DFT results

HfTaS2Te2, neutral vacant Te site in a sheet, supercell of 36 atoms; DFT-PBEsol; z<sub>max</sub> − z<sub>min</sub> of the atomic positions: 4.082 Å; mean outward relaxation of the nearest neighbours around the defect: 0.397 Å; maximum host-atom displacement Δr<sub>max</sub>: 0.445 Å
CdBiS<sub>2</sub>Br (#12); DFT-PBE; theoretical minimum direct energy gap: 1.715 eV